First-principles data

| Crystal | Symmetry | Theory | Relative permittivity εr (electronic contribution, averaged over directions) | Isotropically averaged refractive index n(λ → ∞) | Linear birefringence (e-ray index minus o-ray index) |
|---|---|---|---|---|---|
| BeAg2Br4 | I-42m | r2SCAN | 3.428 | 1.851 | -0.001 |